Computed values

With HSE, we obtain for the (001) surface of Ti6C2N in P42/mnm (9.2 Å film) a DOS within ~0.2 eV of E_F of 0.522 states/eV per atom.
Calculations on TiZrHf₂N₂ in Amm2 with r²SCAN yield a DOS within ~0.2 eV of E_F of 0.411 states/eV per atom.